Compound	Method	Remark	ΔEf [eV atom⁻¹]
perovskite AlTi3C	HSE06	doubtful: it includes the strain energy of another functional's geometry	-0.69